Zr2SnGeO8 (I-42m) / DFT-r2SCAN / Hill-averaged shear modulus G_H 74.97 GPa / modulus of elasticity (Hill average) 201.6 GPa / elastic stiffness coefficient c11 397.8 GPa / elastic stiffness coefficient c12 168.0 GPa / elastic stiffness coefficient c13 128.0 GPa
magnesium aluminum tantalum oxide (Mg2AlTaO6) (P4/mmm, #123) / DFT-PBE / density ρ 5.125 g/cm³ / mean nearest-neighbour (NN) spacing 1.997 Å / a-axis length 3.847 Å / length of lattice vector c 7.718 Å / mean distance between the magnesium site and the 12 closest atoms 2.708 Å
Pt4Zn3Ga3 intermetallic (P2/m, #10), (001) plane strained biaxially by +2.4% / DFT-PBE / a-axis length 5.422 Å / lattice parameter b 4.359 Å / length of lattice vector c 7.207 Å / density ρ 11.56 g/cm³ / mean nearest-neighbour (NN) spacing 2.556 Å / shortest Pt–neighbor distance in the first coordination shell 2.526 Å
TaAg intermetallic (P4/nmm, #129), shear strain of +4.5% between the [110] and [001] directions / DFT-r2SCAN / electronic DOS in a window of about ±0.2 eV centered on the Fermi energy 0.786 states/eV per atom / Fermi-surface average of v_F 4.228 10⁵ m/s / E(ε) − E(0) 8.848 meV per atom / shear stress σ_s 3.582 GPa
In2O3 (indium(III) oxide) (R-3c, #167), with the lattice vectors of Ti2O3 / PET-OMAD-S (machine-learned potential) / frequency of the lowest Γ-point optical mode (negative values denote imaginary frequencies) 93.22 cm-1
rock-salt CsH (Fm-3m) / HSE06@PBE / calculated direct band gap 3.125 eV [lab value: band gap = 4.4 eV (at zero pressure)]
cesium rubidium osmium oxide (CsRbOs4O12) (I-4m2, #119), -3% (001) biaxial strain, out-of-plane dimension fixed / DFT-PBEsol / electronic DOS in a window of about ±0.4 eV centered on the Fermi energy 0.491 states/eV per atom / E(ε) − E(0) 25.23 meV per atom / mean in-plane stress (negative in compression) -10.17 GPa
RhCo2 intermetallic (P-3m1, #164) / DFT-PBEsol / formation energy from the elements 0.09 eV/atom
SnSi2C3 (P3m1, #156) / rev-vdW-DF2 / density ρ 4.604 g/cm³ / mean nearest-neighbour (NN) spacing 1.885 Å / a-axis length 2.871 Å / length of lattice vector c 10.66 Å / mean distance between the Sn site and its first-shell neighbors 2.282 Å
MnFe4Co3 intermetallic (Cmm2, #35), (001) plane strained biaxially by -1.5% / DFT-PBE / d_max from Fe to its first coordination shell 2.478 Å / (001) out-of-plane strain 1.054 %
strontium hafnium zirconium oxide (Sr2HfZrO6) (Fm-3m, #225) / DFT-PBE / direction-averaged hole mass m_h (harmonic mean) 1.305 mₑ
manganese nickel chloride (MnNiCl4) (Cmmm, #65), shear strain of +1.5% between the [001] and [010] directions / DFT-HSE06 / magnetic moment 0.50 Bohr magnetons per atom